Computed values

A surface Ti atom (bonded to 8 Si, and to F of the adsorbate; 0.1 Å above the adsorbate-free surface's top heavy atom) beside reacted WF6 (split into F4W (on Si and Ti), F (on Si and Ti) and F (on Ti)) on bare C54-TiSi2(001) (coverage 0.64 per nm²) was studied in r²SCAN+rVV10 (remark: the thin slab distorts; the surface is metastable, as it has a lower form; other products may be lower), where its shortest Ti-Si bond distance equals 2.60 Å, its longest Ti–Si bond equals 2.87 Å and its length of the Ti-F bond to the adsorbed species equals 2.04 Å.